- *AlH(CH₃)₂I + *Cu → *AlH(CH₃)I + *Cu(CH₃) on CuAl(001) (η2, Al/Cu-terminated, cell axes b < c < a): rev-vdW-DF2 (remark: this method missed its lab check) activation energy relative to the separately adsorbed reactants 0.64 eV
- reaction ZrCl₄* + SiI₃* → ZrCl₃* + SiClI₃* on Si-terminated ZrSi₂(021) (axes c < a < b): RPBE//rev-vdW-DF2 (remark: close to its periodic image, so may depend on the cell's size; only an estimate, as no saddle converged; further bonds break past the saddle) activation energy relative to the separately adsorbed reactants 1.00 eV
- surface step MoF₅* + H* → MoF₄* + HF* on the Mo/Si-terminated (110) surface of tetragonal MoSi₂: rev-vdW-DF2 (remark: this method missed its lab check) activation energy relative to the separately adsorbed reactants 1.49 eV
- reaction CHCHCCH(O)CH₂CH₂CC* + O* → CCHCCH(O)CH₂CH₂CC* + OH* on the Ir(100) surface: rev-vdW-DF2 (remark: this method missed its lab check) activation energy relative to the separately adsorbed reactants 0.85 eV